According to DFT (PBEsol), a Be_Pb center in alpha-O2Pb (1 in 8) has a net spin moment of the cell of 2.028 μB and a largest spin moment on one atom of 0.652 μB. According to DFT (r2SCAN), a V_As^{×} center (site 3 of 3) in Al4As3GaP2 (space group R3m) (70-atom cell) (remark: doubtful) has a net spin moment of the cell of 0.500 μB and a largest spin moment on one atom of 0.049 μB.